r²SCAN gives the CTB on (111) in BAs (boron arsenide) (F$\bar{4}$3m) (a rotation twin, with 10×10²⁰ free electrons per cm³) (remark: not checked against measurements) a planar fault energy of 33.0 mJ/m².
DD-PBE0 on HSE06 geometries gives the point defect Co$_\text{Ga}$ in wurtzite gallium nitride (P6$_3$mc) (charge -1, spin 3/2, about C3v symmetry, nucleus: Ga with 4 N at 1.92 to 1.96 Å, 3.16 Å from the atom with the most spin, mean of 3 alike) (remark: the isotropic part lacks core polarization) a ⁶⁹Ga isotropic hyperfine coupling of 2.22 MHz and an anisotropic part (A∥ − a$_{iso}$)/2 of the ⁶⁹Ga hyperfine interaction of 0.48 MHz.
r²SCAN molecular dynamics gives one impact of a neutral 8 eV He atom on clean W(100) (incident along the normal, on a line that passes 1.46 Å from W at the top and 1.59 Å from W at the top, slab at 0 K, depths below the host's highest atom, negative above it) (remark: one trajectory, not a mean) an instantaneous slab kinetic energy (t = 24.5 fs) of 0.32 eV, an instantaneous slab kinetic energy (t = 28 fs) of 0.50 eV, an instantaneous slab kinetic energy (t = 37.1 fs) of 0.60 eV, an instantaneous slab kinetic energy (t = 44.4 fs) of 0.51 eV, an instantaneous slab kinetic energy (t = 47.9 fs) of 0.45 eV and an instantaneous slab kinetic energy (t = 54.9 fs) of 0.35 eV.
r²SCAN+rVV10 predicts that the band of the umbrella of GeH3 bonded to Ge (one mode per cell) at the reacting site before the step GeH3* → GeH* + H2(g) (at two bonded surface atoms (Ge-GeH3 and Ge-H)) on H-terminated Si(110) (apart from the reaction site) (1.3 nm² cell) has a harmonic frequency of 778 cm^-1 and a harmonic vibrational frequency upon H-to-D isotopic substitution of 558 cm^-1.
optB88-vdW//rev-vdW-DF2 predicts that the reaction SiCl* → Cl* + Si* on Si-terminated IrSi(011) (axes b < a < c) (remark: not checked against measurements) has a reaction energy relative to isolated adsorbed species, without coadsorbate interactions of -0.20 eV.
LDA on r²SCAN+rVV10 geometries gives a free-standing (111) film of 5 cation layers cut from polar orthorhombic (Pca21) Hf0.5Zr0.5O2 (polar axis c, Hf and Zr in alternate planes, at +3% biaxial strain, with 1 × (OH⁻ added on the positive face and H⁺ added on the negative face) per 48 Å² cell) (remark: not checked against measurements; includes the effect of the field from its faces' net charge) an excess energy per surface area (mean of both faces, relative to the equally strained crystal and free H2O at 0 K) of 1.262 J/m², an energy relative to the bulk monoclinic (P21/c) phase without strain and free H2O at 0 K of 517.7 meV per cation and an E(products) − E(reactants) per pair of charges put on the faces when the bare slab takes up H$_2$O of -1.699 eV.
scalar-relativistic r²SCAN gives a single gas-phase pair of neutral I and Ba atoms (lowest electronic state found, relative to the separate atoms) (remark: not checked against measurements) an interatomic potential energy U(r) at r = 1.4 Å of 85.21 eV, an interatomic potential energy U(r) at r = 1.5 Å of 61.20 eV, an interatomic potential energy U(r) at r = 1.6 Å of 44.36 eV, an interatomic potential energy U(r) at r = 1.8 Å of 22.15 eV, an interatomic potential energy U(r) at r = 2 Å of 9.486 eV and an interatomic potential energy U(r) at r = 2.2 Å of 2.700 eV.
rev-vdW-DF2//r²SCAN+rVV10 predicts that the reaction O-H* + Ru(EtCp)(dmpd) → O-Ru(EtCp)* + Hdmpd (first ligand exchange; dmpd = 2,4-dimethylpentadienyl) on hydroxylated α-Al$_2$O$_3$(0001) with 15.3 bridging OH/nm² (1.37 nm² cell) (remark: not checked against measurements) has a binding energy before reaction (negative if bound) of -0.90 eV, a reaction energy from separated reactants to separated products of 1.02 eV, a reaction energy ΔE, separated reactants → separated products, at the most favorable site found of 0.65 eV and a reaction energy excluding product desorption (separated reactants to adsorbed products) of 1.32 eV.
PBEsol gives monoclinic HfO2 (P21/c) a Hf self-force constant along the softest principal axis of 23.0 eV/Å², an intermediate principal value of the onsite force-constant tensor Φ$_{ii}$ of the hafnium atom of 24.4 eV/Å² and a largest eigenvalue of the on-site force-constant matrix of Hf of 24.5 eV/Å².
PBEsol ΔSCF on HSE06 geometries predicts that a Si atom (bonded to 1 O at 1.72 Å and 2 Si at 2.44 Å; 0.0 Å from the defect's centre; at the Si/SiO2 interface at the channel's upper face) at a Si dangling bond (backed by two Si and one O) (charge -1; at the Si/SiO2 interface at the channel's upper face) in a stack of HfO$_2$/nitrided SiO$_2$/Si(001) (remark: atoms' shifts narrowly missed their lab check; one small model of the interface; the frozen core made Si's shifts 12% too large in test molecules) has a Si 2p binding energy minus its mean over interior atoms of the silicon without the defect of -0.37 eV, a Si 2p core-level shift in the initial-state approximation, relative to the average for atoms inside the silicon in the absence of the defect of -0.64 eV and a total minus initial-state Si 2p binding energy shift, both relative to the interior average of the defect-free Si of 0.27 eV.
HSE06 gives Nb on W's site beside N on Se's site in free-standing monolayer 2H-WSe2 (remark: such values missed their lab check) a trap level E$_t$ − E$_v$ (0/-1) of 0.77 eV, a trap depth E$_c$ − E$_t$ (0/-1) of 1.30 eV, an ε(0/-1) vs. vacuum of -4.70 eV, a trap level E$_t$ − E$_v$ (-1/-2) of 1.79 eV, a trap depth E$_c$ − E$_t$ (-1/-2) of 0.29 eV and an ε(-1/-2) vs. vacuum of -3.69 eV.
optB88-vdW//r²SCAN+rVV10 predicts that bis(ethylbenzene)molybdenum adsorbed on a full inhibitor layer of butylphosphonic acid (bound by BuPO3H2 → PC4H10O3* + ½ H2; 5.9 per nm²), less one molecule per cell, on clean Mo(110) (1.54 nm² cell) (remark: not checked against measurements; the reference layer relaxed to a lower form) has a molecular ΔE$_{ads}$ (negative for binding) of -0.76 eV.
r²SCAN on r²SCAN+rVV10 geometries predicts that a C atom (bonded to 3 H and O) of intact adsorbed MeOH on bare GaAs(110) surface (coverage 0.74 per nm²) has an atoms-in-molecules (AIM) charge on C in the ground state of 0.37 e.
LDA on r²SCAN+rVV10 geometries predicts that a vacancy of O at the 180° domain wall on (100) in polar orthorhombic (Pca21) ZrO2 (with the tetragonal pattern kept and the polar layers in register, charge 0, defect at (0.25, 0.75, 0.25) of the non-polar parent's cell, 3-fold O site, one defect per 51 Å² of wall, wall moving with oxygen staying in its cation tetrahedron) (remark: not checked against measurements; depends on the cell's width) has a ΔE‡ for motion of the undefected domain wall, same area of wall of 0.186 eV.
HSE06 on r²SCAN geometries predicts that an In atom (neighbours O at 2.12, 2.13, 2.16, 2.18, 2.23 and 2.39 Å; nearest metal In at 3.08 Å; 4.46 Å from the defect) at an O vacancy (charge +1; the missing O was bonded to 3 In and 1 Zn; nearest metals In at 1.9 Å, In at 2.1 Å, In at 2.7 Å, Zn at 2.7 Å and In at 3.6 Å) in amorphous InGaZnO_x (In/Ga/Zn molar ratio 5/1/3) (remark: not checked against measurements; a learned potential made the glass; it may ionize in a larger cell; this method's Ga and In couplings were 30 to 70% too small in two measured radicals; the isotropic part lacks core polarization; this form is never the stable one in HSE06) has a Fermi contact term for ¹¹⁵In of 46.5 MHz, a principal hyperfine parameter A$_{ii}$ of ¹¹⁵In (smallest in magnitude) of 44.6 MHz, a ¹¹⁵In HFCC (intermediate-magnitude principal component) of 45.1 MHz and a principal value of A(¹¹⁵In) with the largest magnitude of 49.7 MHz.
ωB97M-V//ωB97X-D3(BJ) predicts that the gas-phase dissociative ionization e⁻ + AsH2(NHMe) → AsH2 + NHMe⁺ (rearranged) + 2 e⁻ (remark: not checked against measurements) has a thermochemical threshold at 0 K of 8.43 eV.
RPBE on r²SCAN+rVV10 geometries predicts that a shorted capacitor of wurtzite Ga0.67Sc0.33N (0001) between Ti-ended TiN(111) electrodes (8 cation planes thick, ordered alloy with zigzag chains of the rarer cation, rock-salt TiN strained to fit the film, single domain) (remark: the same calculation in r2SCAN+rVV10 missed its lab check; an interface reacted; includes any change in the interface's bonding) has an n-type Schottky barrier for P away from the electrode relative to P toward it of 0.70 eV.
r²SCAN+rVV10 gives a shorted capacitor of polar (Pca21) Hf0.5Zr0.5O2 (001) between W(110) electrodes (8 cation planes thick, ordered alloy, bcc W strained to fit the film, abrupt single-domain model, polarization counted from cubic fluorite, with Al in place of all the outermost cations and 1/2 O removed for each outermost cation at its top interface, polarized toward the top interface, at the interface that the polarization points away from) (remark: not checked against measurements) an areal density of Hf(film)–W(electrode) contacts of 15.1 per nm², a minimum Hf(film)–W(electrode) interatomic distance d$_{min}$ of 2.94 Å and an average Hf–W contact length (Hf in the film, W in the electrode) of 3.51 Å.
ωB97X-D3(BJ) gives gaseous InMe2(vinyl)⁺ (doublet, cation of: dimethyl(vinyl)indium) a zero-point energy of 3.031 eV.
ωB97M-V//r²SCAN+rVV10 gives the ligand transfer F* + SiCl4 → Cl* + SiFCl3, which hands Cl to a top La atom (originally bonded to 9 F; already with 2 Cl in place of as many F) on (0001) LaF$_3$ surface (1.33 nm² cell) (remark: not checked against measurements) an initial-state adsorption energy E$_{ads}$ (negative values indicate binding) of -0.68 eV.
transition-state theory on ωB97M-V//r²SCAN+rVV10 predicts that the ligand transfer O* + CF4 → O-CF3* + F*, which hands F to a top Mo atom (originally bonded to 6 O) on clean (010)-oriented α-MoO$_3$ slab (1.29 nm² cell) (remark: not checked against measurements; the slab may be too thin) has a log10 r (r in s⁻¹ per free site) from the gas phase at 1 Torr, 150 °C of -37.8, a log10 r (r in s⁻¹ per free site) from the gas phase at 1 Torr, 250 °C of -30.1, a log10 r (r in s⁻¹ per free site) from the gas phase at 1 Torr, 350 °C of -24.9, a log10 of the surface reaction rate constant in s⁻¹ at 150 °C, from the adsorbed state of -29.6, a log10 of the surface reaction rate constant in s⁻¹ at 250 °C, from the adsorbed state of -21.7 and a log10 of the surface reaction rate constant in s⁻¹ at 350 °C, from the adsorbed state of -16.3.
LAK ΔSCF on r²SCAN geometries gives an In atom (with a share of the trapped electrons; neighbours O at 2.20 and 2.35 Å; nearest metal Zn at 3.32 Å; 3.19 Å from the defect) at interstitial H (charge -1; as a hydroxyl; nearest metals Ga at 2.5 Å, Zn at 2.5 Å, Ga at 2.9 Å, Zn at 2.9 Å and Zn at 3.2 Å) in amorphous InGaZnO4 of low density (4.75 g/cm³) (remark: not checked against measurements; a learned potential made the glass; metals trap two of the electrons, and in HSE06 such forms are almost never as stable as charge +1; includes a lasting rearrangement of the glass; without the cell's charged background, about 0.2 eV higher per unit of positive charge) an In 3d BE shift vs. mean In BE of the defect-free film of -0.21 eV.
PBEsol predicts that wz-Ga$_{0.75}$Sc$_{0.25}$N with a cation-site Lu concentration of 12.5% (stress-free, one quasi-random Ga30Sc12Lu6N48 cell) (remark: not checked against measurements) has a static dielectric constant in the c-plane, strain-clamped of 11.31 and a static dielectric constant along c at fixed strain of 15.19.
r²SCAN predicts that the point defect F$_\text{Cu}$ in Cu (copper) (Fm$\bar{3}$m) (108-site supercell) has a net Bader charge of fluorine of -0.75 e, a d$_{min}$(F-Cu) of 2.26 Å, a displacement of F from the ideal lattice site of 0.36 Å, a number of atoms in the first coordination shell around F of 6, a defect relaxation volume of 0.9 Å^3 and a lowest eigenvalue of the elastic dipole tensor of 0.8 eV.
rev-vdW-DF2//r²SCAN+rVV10 predicts that the reaction Hf* + 4 F* + 2 Hhfac(g) → Hf vacancy + HfF2(hfac)2(g) + 2 HF(g) at a top Hf atom (originally bonded to 6 F) on amorphous-phase HfF$_4$ (1.39 nm² cell) (remark: r2SCAN+rVV10 missed its lab check on which materials etch; one site of one small amorphous model) has a ΔE$_{overall}$ per atom removed of 1.93 eV.
r²SCAN+rVV10 gives Mn_Mo in free-standing monolayer 2H-MoSe$_2$ (remark: such values missed their lab check) a trap level E$_t$ − E$_v$ (-1/-2) of 2.08 eV, a trap depth E$_c$ − E$_t$ (-1/-2) of -0.51 eV and an ε(-1/-2) vs. vacuum of -3.50 eV.
r²SCAN+rVV10 gives a gain peak (mostly the symmetric C-H stretch of CH3 bonded to Si) in the infrared difference spectrum (after less before, reacting groups only, field normal to the surface, 20 cm-1 line width) of the step O-H* + SiMe3(OEt) → O-SiMe3* + EtOH on SiO$_2$ (amorphous, surface OH: 4.1 nm⁻²) (1.5 nm² cell) (remark: such values missed their lab check in r2SCAN+rVV10; one small patch, and a learned potential made the glass; the product may have lower forms) a harmonic frequency of 3015 cm^-1.
r²SCAN gives O_i in a-In-Zn-O (In:Zn = 2:1) (at a site where it rests at charge 0 as a peroxide ion, with O bonded to In at 2.11 Å, In at 2.23 Å, and O bonded to Zn at 1.97 Å, In at 2.20 Å) (remark: a learned potential made the glass; not checked against measurements, and a related check on crystals missed; a single hole may be bound too weakly; one site in one model) a trap depth E$_c$ − E$_t$ (0/-1) of 0.11 eV, a trap depth E$_c$ − E$_t$ (-1/-2) of 0.51 eV, a trap level E$_t$ − E$_v$ (0/-1) of 0.83 eV and a trap level E$_t$ − E$_v$ (-1/-2) of 0.44 eV.
r²SCAN+rVV10 gives the reaction Ge-H* + SiH3Me → Ge-SiH2Me* + H2 (SiH3Me = methylsilane) on 2×1 reconstruction of the Si$_{0.5}$Ge$_{0.5}$ (100) surface terminated with one hydrogen per dimerized atom (1.22 nm² cell) (remark: this method missed its lab check on barriers; one random arrangement of the alloy) a barrier height measured from the adsorbed state of 1.98 eV and a transition-state energy relative to the separated reactants of 1.73 eV.
LAK on r²SCAN geometries predicts that an O atom (bonded to 2 In and 1 Zn; 4.00 Å from the defect) at interstitial H (charge +1; as a hydroxyl; nearest metals Ga at 2.4 Å, Zn at 2.8 Å, In at 2.8 Å, In at 3.4 Å and In at 3.5 Å) in amorphous InGaZnO_x (In/Ga/Zn molar ratio 2/3/1) (remark: such values missed their lab check; a learned potential made the glass) has a C_Q(¹⁷O) of 3.85 MHz.
r²SCAN+rVV10 gives lanthanum and tungsten co-doped tetragonal-phase HfO$_2$ (P42/nmc), at 12.5% and 6.25% of cation sites, respectively (stress-free, one quasi-random Hf26La4W2O64 cell) (remark: the tetragonal cell is distorted, and is tetragonal only on average) an ECN of La of 7.6, a mean bond distance of La to its bonded neighbours of 2.423 Å, an ECN of Hf of 6.4, a mean bond distance of Hf to its bonded neighbours of 2.128 Å, an ECN of W of 5.0 and a mean bond distance of W to its bonded neighbours of 1.872 Å.
ωB97M-V//r²SCAN+rVV10 gives the reaction N-W(NtBu)2(NMe2)* + NH3 → N-W(NtBu)2(NH2)* + HNMe2 (co-reactant's ligand exchange; following N-H* + W(NtBu)2(NMe2)2 → N-W(NtBu)2(NMe2)* + HNMe2; the grafted W is bonded to one NH of the surface) on β-Si$_3$N$_4$(0001) bearing 6.0 NH$_2$ groups and 6.0 NH groups per nm² (1.50 nm² cell) (remark: r2SCAN+rVV10 missed its lab check on barriers) a ΔE‡ (from the adsorbed state) of 1.13 eV, a transition-state energy relative to the separated reactants of 0.86 eV, an energy barrier of the reverse surface reaction, from adsorbed products of 0.98 eV and an energetic span δE, max(E$_j$ − E$_i$) with state j after state i, desorption included of 1.13 eV.